Zr12Sn3VO32 in I-42m; r2SCAN (remark: the magnetic order is undecided); net magnetization: 0.0 μB per atom
GaAl4Sb5 in Imm2; r²SCAN+rVV10; net magnetization: 0.0 μB per atom
CsAs3O8 in C2/c; r²SCAN+rVV10; net magnetization: 0.0 μB per atom
K2ZnSnTe4 in I-42m; r²SCAN+rVV10; net magnetization: 0.0 μB per atom
Y3GeN2 in P63/mmc; LDA; net magnetization: 0.0 μB per atom
BaGeSi3O9 in P-6c2; r2SCAN; net magnetization: 0.0 μB per atom
K3In2Te4 in Pnnm; r²SCAN+rVV10; net magnetization: 0.0 μB per atom
LaIr3Ge2 in Imma; r2SCAN; net magnetization: 0.0 μB per atom
Co6AlGe in Fm-3m; r2SCAN; net magnetization: 1.2 μB per atom
Ga2Se5 in C2/m; rev-vdW-DF2; net magnetization: 0.0 μB per atom
Ti5Pd in Cmmm; r2SCAN; net magnetization: 0.0 μB per atom
zinc aluminate spinel in Fd-3m; HSE06; net magnetization: 0.0 μB per atom
DySCl in P2_1/c; r²SCAN+rVV10 (remark: 4f moments left out); net magnetization: 0.0 μB per atom
PrRhIn in P-62m; r2SCAN (remark: 4f moments left out); net magnetization: 0.0 μB per atom
NaAlTe2 in I4/mcm; r2SCAN; net magnetization: 0.0 μB per atom
NbCuSi in P4/nmm; r2SCAN; net magnetization: 0.0 μB per atom
Ti3Re2In in P4/mmm; r2SCAN; net magnetization: 0.0 μB per atom
LiSnN in P63mc; HSE06+D3; net magnetization: 0.0 μB per atom
HfIrZn in Cmcm; r2SCAN; net magnetization: 0.0 μB per atom
WOs3 in P6_3/mmc; r²SCAN+rVV10; net magnetization: 0.0 μB per atom
SrRh2Al3 in Cmcm; r2SCAN; net magnetization: 0.0 μB per atom
Fe4Ni in R-3m; r²SCAN+rVV10; net magnetization: 2.4 μB per atom [observed: Fe0.8Ni0.2 (alloy): saturation moment per atom 2.22 μB]
Fe7Ni5 in Cmmm; r2SCAN; net magnetization: 2.0 μB per atom
ThCo2Ni3 in Cmmm; revTPSS; net magnetization: 0.5 μB per atom